DFT results

Task: estimate the ωB97M-V//ωB97X-D3(BJ) result for the gas-phase dissociation BMe3(NHMe2)⁺ → BMe2(NHMe2)⁺ + CH3 (remark: not checked against measurements).
Answer: ΔE_diss(0 K) 0.11 eV

Task: estimate the ωB97M-V//ωB97X-D3(BJ) result for the gas-phase dissociation VCl3(OtBu)⁻ → VCl3 + OtBu⁻ (remark: not checked against measurements).
Answer: ΔE_diss(0 K) 4.94 eV

Q: What does ωB97M-V//ωB97X-D3(BJ) give for the gas-phase dissociation Nb(NMe2)4⁺ → Nb(NMe2)3 + NMe2⁺ (rearranged) (remark: not checked against measurements)?
A: The ΔE_diss(0 K) is 4.35 eV.

Task: estimate the ωB97M-V//ωB97X-D3(BJ) result for the gas-phase dissociation NMe3⁺ → NMe2⁺ (rearranged) + CH3 (parent molecule: trimethylamine) (remark: not checked against measurements).
Answer: ΔE_diss(0 K) 1.32 eV

Q: What does ωB97M-V//ωB97X-D3(BJ) give for the gas-phase dissociation YCl2(NHtBu)⁺ (rearranged) → YCl2⁺ + NHtBu (remark: not checked against measurements)?
A: The ΔE_diss(0 K) is 2.69 eV.

Task: estimate the ωB97M-V//ωB97X-D3(BJ) result for the gas-phase dissociation Sc(NEtMe)2(OH)⁻ → Sc(NEtMe)2⁻ + OH (remark: not checked against measurements).
Answer: ΔE_diss(0 K) 5.14 eV

Task: estimate the ωB97M-V//ωB97X-D3(BJ) result for the gas-phase dissociation CrO2(OH)(OiPr)⁻ → CrO2(OH) + OiPr⁻ (remark: not checked against measurements; the double hybrid and the other functionals disagree).
Answer: ΔE_diss(0 K) 4.08 eV

Task: estimate the ωB97M-V//ωB97X-D3(BJ) result for the gas-phase channel WF5(NiPr2)⁺ → WF5 + NiPr2⁺ (rearranged structure) (remark: not checked against measurements; the ion is at best metastable).
Answer: ΔE_diss(0 K) -1.38 eV